Computed values

At the rev-vdW-DF2//r2SCAN+rVV10 level, SiH2(NEt2)2 adsorbed on amorphous Al2O3 with 7.2 F per nm² (coverage 0.45 per nm², intact) (remark: not checked against measurements; one small patch, and a learned potential made the glass; the surface is metastable, as it has a lower form) shows an E_slab+ads − E_slab − E_ads,free of -1.73 eV.